Calculated properties

Calculations on Li2HgSiSSe3 (space group Cm) with r2SCAN meta-GGA yield a formation energy of -0.88 eV/atom.

Calculations on CsCuCdTe2 (space group No. 67) with AK13 yield a calculated smallest direct gap of 2.584 eV.